r2SCAN meta-GGA predicts that tetragonal IrPdAl₂ [P4/mmm] has a ρλ along the worst axis of 15.8 ×10⁻¹⁶ Ω m².
r2SCAN meta-GGA gives hexagonal Ca₃CuIn₃Si₂ [P6̄2m] (remark: metallic, and in good metals electrons carry most of the heat) a bulk-to-shear modulus ratio of 1.38, a longitudinal wave velocity of 4.90 km/s, a transverse speed of sound of 2.98 km/s, an average speed of sound of 3.29 km/s, a Debye temperature of 347 K and a minimum lattice thermal conductivity of 0.76 W/(m·K).
r2SCAN meta-GGA predicts that orthorhombic NiRhPd₁₄ [Amm2] has a Ni atomic magnetic moment μ(Ni) of 1.24 μ_B and a Rh atomic magnetic moment μ(Rh) of 1.33 μ_B.
r2SCAN meta-GGA predicts that monoclinic Ba₂AgZn₆Ga [C2/m] has a Ba-5d N(EF) per eV per Ba atom of 0.85, an Ag-4d N(EF) per eV per Ag atom of 0.052, a Zn-3d N(EF) per eV per Zn atom of 0.007, a Ga-4s N(EF) per eV per Ga atom of 0.028 and a Ga-4p N(EF) per eV per Ga atom of 0.50.
r²SCAN+U shifted to the HSE06 gap gives rhombohedral Bi₂NiPtO₆ [R3] a calculated optical absorption onset relative to Eg of 0.19 eV, a lowest photon energy with direct absorption coefficient α_dir ≥ 10 μm⁻¹ of 3.20 eV, a direct optical absorption coefficient α at λ = 589 nm of 0.00 per μm and an ideal solar cell efficiency for a 0.5 μm thick absorber with direct absorption only of 9.0 %.
GW (G₀W₀@r²SCAN) predicts that rhombohedral KZn₄P₃ [R3̄m] has a calculated minimum direct energy gap of 1.46 eV, a quasiparticle weight at the valence band maximum of 0.77, a spectral weight of the quasiparticle peak at the CBM of 0.78, a calculated band gap including spin-orbit coupling of 1.29 eV and a calculated Eg^dir (with SOC) of 1.45 eV.
r2SCAN meta-GGA gives orthorhombic Tb₂CuGe₆ [Amm2] an average volume of terbium atoms by Bader partitioning of 17.3 Å³, an average volume of copper atoms by Bader partitioning of 13.9 Å³ and an average volume of germanium atoms by Bader partitioning of 21.1 Å³.
r²SCAN+rVV10 predicts that C14H6Ag2N2NiO10 [P-1] has an oxygen 2p occupation number per atom of 4.7, an occupied O 2p band center relative to the valence band maximum of -4.25 eV, a nitrogen 2p occupation number per atom of 2.3, an occupied N 2p band center relative to the valence band maximum of -7.34 eV, a hydrogen 1s occupation number per atom of 0.6 and an occupied H 1s band center relative to the valence band maximum of -6.43 eV.